DFT results

With r²SCAN, we obtain for a normal As–As bond in the vicinity of the GaAs(001)/Al2O3 interface (GaAs with As termination) (1.0 Å deep in GaAs, interface 1, top As-terminated GaAs(001)/Al2O3 interface) (remark: one site in one model; one charge is only metastable; the same calculation in HSE06 missed its lab check) an energy of the 0/-1 transition level relative to the valence-band edge of GaAs of 1.21 eV.
With HSE06, we obtain for an As vacancy near the interface of HfO2 on GaAs(110) (7.1 Å into the GaAs from interface 1, the upper (110) face of GaAs against HfO2, at a site bonded to 4 Ga) (remark: one site in one model; a metastable level; the defect moves or rebonds away from this site; this method missed its lab check) an energy of the -2/-3 transition level relative to the valence-band edge of GaAs of 0.71 eV, an E_C − E_t (-2/-3, GaAs) of 0.54 eV, a thermodynamic charge-state transition energy (-2/-3) measured from the valence band top of amorphous HfO2 of 4.11 eV and a trap level (-2/-3) below E_C of a-HfO2 of 1.44 eV.